First-principles data

nonpolar o-phase (Pbcn) ZrO₂ (110) film with 3 layers of metal ions and vacuum on both sides, indices based on a 5.0 × 5.6 × 5.2 Å unit cell, bare surfaces; PBEsol on r2SCAN+rVV10 geometries (remark: not checked against measurements); E(parent bulk) − E(monoclinic P21/c bulk): 159.5 meV per cation